With r²SCAN+rVV10//rev-vdW-DF2, we obtain for CH2CHCHCCH2(ads) → CH2CCHCCH2(ads) + H(ads) on Al/Cu-terminated η2-CuAl(001) in the b < c < a axis setting (remark: the same calculation in rev-vdW-DF2 missed its lab check) an activation energy from the adsorbed reactant of 1.51 eV and an energy of the activated complex relative to the reactant in the gas phase of -1.11 eV.
With transition-state theory with Eckart tunneling on CCSD(T)//ωB97X-D3(BJ), we obtain for the protolytic elimination of HCl from W(NH2)2Cl4 + NH3 to form W(NH2)3Cl3 in the gas phase (remark: the same calculation in ωB97M-V missed its lab check on rates; its basis overbinds saddles with such heavy atoms, so the barrier is probably too low) a log10 rate constant (cm3 molecule-1 s-1, 100 °C, high-P limit) of -18.4, a log10 rate constant (cm3 molecule-1 s-1, 200 °C, high-P limit) of -17.4, a log10 rate constant (cm3 molecule-1 s-1, 300 °C, high-P limit) of -16.7 and a log10 rate constant (cm3 molecule-1 s-1, 400 °C, high-P limit) of -16.2.
With r²SCAN+rVV10, we obtain for a 5-atom Fe cluster on β-Si3N4(10-10) with 4.5 NH2 and 4.5 NH per nm² (lowest heaped or upright form) a shortest Fe-Fe internuclear distance in the cluster of 2.33 angstrom, a shortest bond length to surface N of 2.11 angstrom, a qB(cluster) of 0.12 e, a Hirshfeld net spin population N↑ − N↓ of the cluster of 15.7 μB and an E_adh (vs. isolated cluster at its as-adsorbed geometry, positive if bound) of 3.07 eV.
With harmonic transition-state theory on RPBE//rev-vdW-DF2, we obtain for the reaction AlH2(dmap)* → AlH(dmap)* + H* on Al/Cu-terminated θ-CuAl2(101) (dmap: 1-dimethylamino-2-propoxide) (remark: a bond is so stretched that an adsorbate may be little more than its pieces; the path may not begin at the reactant's pose) a log10 k_fwd (s⁻¹) at 200 °C of 9.0, a log10 k_fwd (s⁻¹) at 300 °C of 9.6 and a log10 k_fwd (s⁻¹) at 400 °C of 10.1.
Calculations on the indium interstitial (In(i)) in Ni2Si (Pnma, #62) with optB86b-vdW on r²SCAN geometries (remark: not checked against measurements; it pushes an atom of Si off its site) yield an E_sol(In) vs. bulk In of 4.84 eV.
With r²SCAN on HSE06 geometries, we obtain for a nickel substitutional on silicon (Ni(Si)) in 3C-SiC (F-43m, #216) (3C polytype, charge 0, spin 1, about Cs symmetry, nucleus: C with 3 Si at 1.88 to 1.90 Å and 1 Ni at 1.96 Å, 1.96 Å from the atom with the most spin) (remark: in a test radical the isotropic part was over 25% off the all-electron value) a ¹³C Fermi contact term a of -3.02 MHz and a ¹³C anisotropic hyperfine parameter b (A∥ = a + 2b) of -3.63 MHz.
With r²SCAN ΔSCF, we obtain for Hf on Zr's site next to Hf on Zr's site in monoclinic ZrO2 (P21/c) (charge 0, atom: O with 2 Hf at 2.14 to 2.25 Å and 2 Zr at 2.17 to 2.28 Å, 2.1 Å from the defect) (remark: such values missed their lab check) an oxygen 1s core-electron binding energy minus its value at the same site in the defect-free lattice of 0.04 eV, an O 1s XPS chemical shift vs. the mean of all oxygen sites in the defect-free crystal of 0.26 eV, an initial-state component of the oxygen 1s XPS chemical shift, referenced to the same crystallographic site in the defect-free host of -0.03 eV and a final-state contribution to the O 1s core-level shift relative to the same site in the perfect crystal of 0.07 eV.
With HSE06, we obtain for Te on O's site in monoclinic HfO2 (P21/c) (charge +1, spin 1/2, on the O site with 3 Hf at a mean 2.08 Å, about C1 symmetry, nucleus: Hf with 6 O at 2.02 to 2.29 Å and 1 Te at 2.68 Å, 2.68 Å from the atom with the most spin) (remark: this charge is never the stable one; the isotropic part lacks core polarization) an isotropic hyperfine coupling constant of ¹⁷⁷Hf of 95.4 MHz and a ¹⁷⁷Hf anisotropic hyperfine parameter b (A∥ = a + 2b) of 12.0 MHz.
Calculations on a Ga atom (bonded to 4 O at 1.81 to 1.89 Å) (the 2nd highest in coupling of 3 such) in In-Ga-Zn oxide (amorphous, 2:3:1 metal atomic ratio) (melt-quench model no. 4, without defects) with r²SCAN with semicore states (remark: such values missed their lab check; a learned potential made the glass) yield a ⁷¹Ga NMR quadrupolar coupling parameter C_Q of -19.5 MHz.
Calculations on a defect pair of an aluminum substitutional on hafnium and a carbon substitutional on oxygen (Al(Hf)–C(O)) in ordered Hf0.5Zr0.5O2 (Pc, #7) (polar orthorhombic phase, Hf and Zr in alternate (001) planes, charge 0, spin 1/2, on the O site with 2 Hf and 1 Zr at a mean 2.11 Å, about C1 symmetry, nucleus: O with 1 Hf at 2.03 Å and 2 Zr at 2.04 to 2.13 Å, 3.06 Å from the atom with the most spin) with r²SCAN on HSE06 geometries yield an oxygen-17 quadrupole coupling constant (QCC) of -0.75 MHz and a spin density integrated over the atom's Voronoi cell of 0.017 electrons.
Calculations on the gas-phase abstraction Al(CH3CH(CH3)O)(CH3)2 + H → Al(CH3CH(CH3)O)(CH2)(CH3) + H2 with PBE0-D3(BJ)//ωB97X-D3(BJ) (remark: the same calculation in ωB97M-V missed its lab check on activation energies) yield a H(TS) − H(separated reactants) at 298 K on the doublet (S = 1/2) surface of 18.1 kJ mol⁻¹.
With rev-vdW-DF2, we obtain for *SiH2 → *SiH + *H over Ir(100) (remark: this method missed its lab check; no saddle was found on the path) a barrier along the proposed path, relative to the adsorbed reactant of 0.00 eV.
Calculations on the gas-phase ligand-exchange reaction InF3 + SiCl(CH3)3 → InClF2 + SiF(CH3)3 with ωB97X-D3(BJ) yield a ΔSr(T = 298 K, P = 1 bar) of 8.4 J/(mol K) and a ZPE contribution to the enthalpy of reaction of 0.6 kJ mol⁻¹.
Calculations on an O atom (bonded to 2 In and 1 Ga; 2.25 Å from the defect) at an O vacancy holding one H (charge -1; as H on metal; the missing O was bonded to 3 In and 1 Ga; nearest metals In at 1.9 Å, In at 2.0 Å, Ga at 2.1 Å, In at 2.7 Å and Ga at 3.7 Å) in amorphous In-Ga oxide (In:Ga = 3:1) with HSE06 on r²SCAN geometries (remark: such values missed their lab check; a learned potential made the glass; it may ionize in a larger cell; metals trap two of the electrons, and in HSE06 such forms are almost never as stable as charge +1) yield a C_Q (e²qQ/h) of ¹⁷O of 6.40 MHz.
With optB88-vdW on rev-vdW-DF2 geometries, we obtain for an ordered monolayer of the phosphonic acid C11H25O4P (R-PO(OH)2 → RPO3H* + H*, R = 11-hydroxyundecyl, H* on a surface anion) on unmodified AlN (10-10) surface (packing density 3.24 molecules/nm², 1 per supercell) (remark: this kind of calculation missed its lab check; such changes were mostly too negative; protons moved, so the layer isn't quite the equation's product) a work function change upon coating (vacuum level shift, no band bending) of 1.26 eV.
Calculations on the band of the bend of SiH bonded to three Si (2 modes per cell) at the reacting site after the step SiH3Cl(g) → SiH2Cl* + H* (at neighbouring atoms of two dimers in one row (bare Si and bare Ge)) on clean Si(001)-2×1 (2.4 nm² cell) with rev-vdW-DF2 (remark: the product may have lower forms) yield an intensity-weighted harmonic frequency ΣI_iω_i/ΣI_i of 597 cm-1.
Calculations on the first transition state in the aqueous cleavage of the Si-F bond of Si(OH)3-F by acid hydrolysis with H3O⁺ (1 further explicit water, etchant at 1 mol/L, associative path; at this point: Si-O forms) with B3LYP-D4/C-PCM yield an interatomic distance r(Si-F) for the bond to the departing group of 1.625 angstrom, an abs(ν_imag) of 46 cm-1, a r(Si–O, forming) of 2.460 angstrom and an angle of the bond being formed to the leaving-group bond of 174 degrees.
With PBEsol, we obtain for rutile-structured TiO2 with 2 lanthanum substituted for titanium and 2 interstitially incorporated lithium per 8 formula units (lowest in energy of the arrangements tried, relaxed to σij = 0, P1 space group, indexed on the ideal rutile cell with a ≤ b) (remark: not checked against measurements; the rutile cell is partly reconstructed; undoped rutile TiO2 comes out much too soft; includes local shifts around the defects) a mean Ti polar displacement along the a axis of 0.026 angstrom, a mean polar displacement Δ_Ti along b of 0.026 angstrom, an average polar shift of Ti in the c direction of 0.221 angstrom and an ionic polarisation using formal charges of 23.7 μC/cm2.
Calculations on gaseous FeI(CO)2 (name: dicarbonyliodoiron) with G0W0@ωB97X-D3(BJ)//ωB97X-D3(BJ) (remark: not checked against measurements) yield a binding energy of occupied level 1 counted down from the HOMO, degenerate levels counted once of 8.0 eV, a binding energy of occupied level 2 counted down from the HOMO, degenerate levels counted once of 8.3 eV, a binding energy of occupied level 3 counted down from the HOMO, degenerate levels counted once of 8.5 eV, a binding energy of occupied level 4 counted down from the HOMO, degenerate levels counted once of 8.9 eV, a binding energy of occupied level 5 counted down from the HOMO, degenerate levels counted once of 9.1 eV and a binding energy of occupied level 6 counted down from the HOMO, degenerate levels counted once of 9.3 eV.
With r2SCAN, we obtain for an In atom (neighbours O at 2.02, 2.05, 2.07 and 2.16 Å; nearest metal Zn at 2.84 Å; 2.59 Å from the defect) at an O vacancy (charge +2; the missing O was bonded to 3 In and 1 Zn; nearest metals In at 2.5 Å, In at 2.6 Å, Zn at 2.7 Å, In at 2.9 Å and In at 3.4 Å) in In-Ga-Zn oxide (amorphous, 3:1:1 metal atomic ratio) (remark: such values missed their lab check, which had only other elements; a learned potential made the glass; the sign means little, as η is near 1) a ¹¹⁵In C_Q of -247 MHz and a quadrupolar asymmetry of 0.94.
Calculations on O vacancy near the amorphous ZrO2/amorphous SiO2 interface (4.0 Å from interface 2 in a-ZrO2, coordinated by 3 Zr) with HSE06 (remark: one site in one model) yield a M_tot (spin) for charge state -1 of 1 μB, a smallest Zr-Zr interatomic distance across the vacant site (charge state -1) of 3.08 angstrom and a largest local magnetic moment by Hirshfeld analysis, on Zr, charge state -1 of 0.45 μB.
Calculations on the mean spectrum of 48 random O atoms in In-Ga-Zn oxide (amorphous, 5:1:3 metal atomic ratio) (defect-free model, absolute energies fixed by the experimental peak of ZnO, 1 eV broadening applied) with r²SCAN with half a core hole (remark: such values missed their lab check; a learned potential made the glass) yield an O K-edge absorption onset at a cross section of 0.25 Mb of 531.56 eV, a centroid energy of the O K-edge absorption spectrum between 528 and 548 eV of 538.63 eV, a position of the 1st of 2 absorption peaks at the O K edge of 534.1 eV and an E_peak (O K-edge XAS, 2nd of 2 peaks) of 537.4 eV.
Calculations on the gas-phase dissociation TaO(OH)(OtBu)2⁻ (in loosely held pieces) → Ta(OH)(OtBu)2 + O⁻ with ωB97M-V//ωB97X-D3(BJ) (remark: not checked against measurements; the ion is at best metastable) yield a ΔE of dissociation at 0 K of 6.33 eV.
Calculations on the N-for-O substitution in amorphous Ga-Zn oxide with 1 Ga to every 2 Zn (O site, first shell in the undefected cell: 2 Ga at 1.89, 1.95 Å + 2 Zn at 2.09, 2.15 Å) with HISS (remark: a learned potential made the glass; not checked against measurements, and a related check on crystals missed; a single hole may be bound too weakly; one site in one model; may include the glass's own relaxation) yield a correlation energy U of -0.33 eV.
Calculations on the aqueous cleavage of the Si-Ge bond of Si(OH)-Ge at a corner of a ten-atom cage cut from silicon and capped with H, as on a (111) face, with Si elsewhere (a cluster model of SiGe) by HF2⁻ (plus 3 explicit H2O, etchant conc. 1 M, proceeding associatively) with r²SCAN-D4/SMD//B3LYP-D4 (remark: this method missed its lab check; rough, as its top isn't a saddle; ωB97M-V's barriers for Ge and SiGe are far above those from measured etch rates) yield a ΔG‡(25 °C, largest rise from reactants or any earlier minimum) of 51.2 kJ mol⁻¹ and a log10(k_Eyring/s⁻¹) per bond at 25 °C with 1 mol/L etchant of 3.8.
Calculations on CoAl (Pm-3m, #221) (constant hydrostatic P = 4 GPa, tension ∥ [100], other σij relaxed, σ and ε referenced to the state under P alone) with PBEsol (remark: not checked against measurements; in r2SCAN an instability sets in before the peak) yield an ideal tensile strength (ITS, first local maximum in true stress) of 50.3 GPa and an ε_eng at peak tensile stress of 62.5 %.
Calculations on Ca2Pt2Cd (Immm, #71) (single-crystalline, (010) top surface, in-plane current with I ⟂ [100], specularity parameter p = 0 at all surfaces) with r²SCAN + a Boltzmann size-effect model (remark: not checked against measurements; its bulk resistivity comes from a calculation that missed its lab check) yield a line resistivity at 295 K (5 nm CD, aspect ratio 1) of 49.2 μΩ·cm, a line resistivity at 295 K (10 nm CD, aspect ratio 1) of 31.2 μΩ·cm and a line resistivity at 295 K (20 nm CD, aspect ratio 1) of 22.0 μΩ·cm.
With rev-vdW-DF2, we obtain for an ordered monolayer of the sulfonic acid C12H26O3S (R-SO3H → RSO3* + ½ H2, R = dodecyl) on Pt(111) (clean surface) (packing density 4.28 molecules/nm², 2 per supercell) (remark: not checked against measurements) a work function of the bare surface of 5.99 eV.
Calculations on Sb-substituted anatase TiO2 (I41/amd) ([Sb] = 1.8×10²¹ cm⁻³, 6.25% of Ti sites) (regularly spaced neutral dopants, constrained to the pristine r2SCAN cell, no SO coupling) with TASK on r²SCAN geometries (remark: the same calculation in HSE06 missed its lab check) yield a computed shift in bandgap energy from the undoped to the doped crystal (host-like band edges) of 0.256 eV.
Calculations on MoF5* + H* → MoF4* + HF* on the Mo/N-terminated β-Mo2N(001) surface with harmonic transition-state theory on r²SCAN+rVV10//rev-vdW-DF2 (remark: the same calculation in rev-vdW-DF2 missed its lab check on barriers; may include the slab's own magnetism; the path's real top is probably higher; only an estimate, as no saddle converged) yield a 200 °C forward rate constant per site at unit coverages, log10(k/s⁻¹) of -6.6, a 300 °C forward rate constant per site at unit coverages, log10(k/s⁻¹) of -3.0 and a 400 °C forward rate constant per site at unit coverages, log10(k/s⁻¹) of -0.5.
With r2SCAN, we obtain for substitutional gallium (Ga_Hf) near the interface in an amorphous HfO2-on-InGaZn4O7 stack, both layers amorphous (1.0 Å into the amorphous HfO2 from interface 1, at a site bonded to 7 O, Fermi level at the VBM of amorphous InGaZn4O7, against α-Ga and hcp Hf) (remark: one site in one model; includes a wider rearrangement of the stack; not converged with the cell's size; not checked against measurements) a defect formation energy in charge state +1 of 6.59 eV.
Calculations on interstitial Ag in amorphous Ta2N (relaxation started from the biggest holes in the network, averaged over sites) with PBEsol on r²SCAN geometries (remark: not checked against measurements; a learned potential made the glass; an estimate, as the glass settled further at some sites) yield a solution energy with bulk silver as the reference state of 1.15 eV.